First-principles data

PET-OMat-S (machine-learned potential) run on monoclinic Cu4Zn2Ge2SeS3Te4 [No. 8] finished: isotropic shear modulus μ (Hill approximation) = 24.85 GPa, VRH Young's modulus = 64.93 GPa, highest zone-center phonon frequency of the computed cell = 292.5 cm-1, Voigt-Reuss-Hill Poisson ratio ν_VRH = 0.306, polycrystalline longitudinal sound velocity = 4.095 km/s, polycrystalline shear wave velocity = 2.163 km/s
optB88-vdW run on orthorhombic Mo2CoNi2Si4 [No. 44] finished: DOS near E_F (about ±0.4 eV) = 0.524 states/eV per atom
DFT (r2SCAN) run on tetragonal FeZn2 [No. 139] finished: DOS near E_F (about ±0.2 eV) = 0.372 states/eV per atom, average v_F = 6.471 10⁵ m/s, spin polarisation in the vicinity of the Fermi level = -31.51 %, maximum spin magnetic moment on a single atom = 2.797 μ_B
DFT (LDA) run on monoclinic Ag2CdSnS3Se [No. 8], Zn_Ag, 1 in 8 finished: theoretical largest eigenvalue gap in the neighborhood of the Fermi level = 0.336 eV, theoretical energy gap between occupied and unoccupied states = 0.000 eV
DFT (r2SCAN) run on TiV2Mn [Immm] finished: formation energy per atom = -0.08 eV/atom
DFT-PBEsol run on Y6BiAs2S3 [P-1], neutral S vacancy (site 1 of 2), 36-atom cell finished: DOS near E_F (about ±0.4 eV) = 0.346 states/eV per atom
hybrid DFT (HSE06) run on chalcopyrite CuBSe2, Ga_Cu, 1 in 8 (remark: doubtful) finished: total spin magnetic moment of the cell = 0.250 μ_B, maximum spin magnetic moment on a single atom = 0.059 μ_B
DFT-PBEsol run on (1 0 0) tetragonal MnNi2Cu surface [No. 139], 7.2 Å film finished: mean nearest-neighbour distance = 2.434 Å, film thickness measured between the outermost atomic centers = 5.488 Å, separation of the closest pair of atoms = 2.386 Å